Simulation summary

Q: What does the study of adsorption in HSE06 (starting from r²SCAN's structures) give for a (130)-oriented Pt$_2$ScSi surface (Cmcm)?
A: The DFT-HSE06 adsorption energy of atomic hydrogen is -0.71 eV, the CO adsorption energy (HSE06) is -1.12 eV and the HSE06 adsorption energy difference E$_{ads}$(H) − E$_{ads}$(CO) is 0.41 eV.

Task: estimate the r²SCAN result for a (11$\bar{2}$0)-oriented AlFe$_6$Ge surface (R$\bar{3}$m) (slab: large).
Answer: ΔE$_{ads}$(COOH) at the r²SCAN level -1.70 eV, ΔE$_{ads}$(HCOO) at the r²SCAN level -2.13 eV and r2SCAN adsorption energy difference (COOH minus HCOO) 0.425 eV

Task: estimate the r²SCANh result for Nb$_{12}$Ga$_3$AsO$_{36}$ (Cm).
Answer: enthalpy of formation -2.61 eV per atom

Q: What does the study of doping limits (r²SCAN+rVV10, against HSE06's band edges) give for MgSnN2 (Pna21)?
A: The n-type pinning energy below the CBM is -0.54 eV and the p-type pinning level E$_{pin}$ − E$_{VBM}$ is 1.18 eV.

Q: What does r²SCAN+rVV10 give for barium indium niobate (Fm$\bar{3}$m)?
A: The enthalpy of formation is -2.98 eV per atom.

Q: What does r²SCAN+rVV10 give for Ti$_8$CO$_4$ (P$\bar{4}$m2)?
A: The total magnetic moment per atom is 0.00 Bohr magnetons per atom.

Task: estimate the r²SCAN result for a (210)-oriented Tc$_2$ZrHf surface (Fm$\bar{3}$m).
Answer: surface energy per unit area 2.66 J/m2

Q: What does r²SCAN give for Er$_2$SrO$_4$ (Pnma)?
A: The elongation of the Wulff shape is 1.057, the equilibrium crystal shape (ECS) flatness is 1.14, the area fraction of the dominant facet family in the Wulff shape is 26 %, the average surface energy γ$_{avg}$ of the Wulff particle is 1.31 J/m2, the formation energy at a particle size of 5 nm is -3.557 eV per atom and the sphericity (Wulff construction) is 0.94.